Q: What does hybrid DFT (HSE06) give for the La-vacancy pair (La_Hf–V_O) in monoclinic hafnia (charge 0, spin 1/2, on the O site with 3 Hf at a mean 2.08 Å, about C1 symmetry, nucleus: Hf with 6 O at 2.01 to 2.24 Å, 3.57 Å from the atom with the most spin) (remark: hardly checked against measurements for such a metal; the orbital term is left out, and may be large; the isotropic part lacks core polarization)?
A: The isotropic ¹⁷⁷Hf hyperfine coupling a is 110 MHz and the axial ¹⁷⁷Hf hyperfine coupling b (A∥ = a + 2b) is 12.8 MHz.